Calculated properties

formula	space group	case	method	bulk modulus B0 [GPa]	measured
ordered GaSb0.75P0.25	P-43m	-	DFT (r2SCAN)	60	-
Cd3ZnTe4	P3m1	-	PET-OMAD-S (machine-learned potential)	42	-
ordered In0.4Al0.6As0.4Sb0.6	Cm	-	PET-OMat-S (machine-learned potential)	49	-
L12 TiPt3	Pm-3m	-	DFT (r2SCAN)	259	-
wurtzite MgS	P63mc	-	PET-OMat-S (machine-learned potential)	55	MgS (Fm-3m): bulk modulus = 78.9 GPa
ordered Ge0.1Si0.9	R3m	-	PET-OMAD-S (machine-learned potential)	86	-
YSc3Al3N7	R3m	-	PET-OMAD-S (machine-learned potential)	208	-
hexagonal diamond Sn	P63/mmc	-	DFT (PBEsol)	42	Sn (I41/amd): bulk modulus = 52 GPa (polycrystal, annealed, commercial purity)
CaCdSSe	Pmm2	-	revPBE	38	-
GaP	-	in the InP lattice	GFN1-xTB (tight binding)	30	unstrained GaP (zincblende, F-43m): bulk modulus = 88 GPa
In3Ga2AsN6	P3m1	-	PET-OMAD-S (machine-learned potential)	136	-
GaIn2PAs2	P3m1	-	DFT (PBEsol)	62	-